Compound; System; Method; Remark; Result
Ge_Sc defect in the topmost plane of the Sc-terminated (010) surface of ScSi; axes c < a < b; BEEF-vdW on rescaled rev-vdW-DF2 geometries; "the same calculation in rev-vdW-DF2 missed its lab check on pure metals; run without spin, though it may be magnetic"; E_f(Ge_Sc) with respect to solid Ge and Sc 1.95 eV
IrH(PF3)3 on Ir(111); -; optB88-vdW//rev-vdW-DF2; the same calculation in rev-vdW-DF2 missed its lab check; energy of formation from Ir(s), HF(g), PH3(g) and H2(g) -8.71 eV